Within LDA, Ir substituting for Co in FeCoAs (space group P31m) (1 in 9) is found to have a density of states within about 0.4 eV of the Fermi energy of 1.000 states/eV per atom, a spin polarization P close to the Fermi level of -58.12 %, a net spin magnetisation per cell of 20.49 Bohr magnetons and a max. atomic spin moment m_s of 2.226 Bohr magnetons.